unsupported (-111) nanosheet comprising 6 cationic layers of m-HfO2 (P21/c), 2×1 cell, bare, doped with 1 Si for Hf per 87 Å² cell, dopants in the middle layers
functional: one-shot HSE06 on r2SCAN+rVV10 orbitals and geometries
remark: not checked against measurements
solution energy (taking up α-cristobalite and giving off monoclinic HfO2): 2.408 eV per Si